Calculated properties

crystal  symmetry  method  reciprocal dispersive power
C15H12N4O2  P-1  r2SCAN+rVV10 shifted to the HSE06 gap  5.0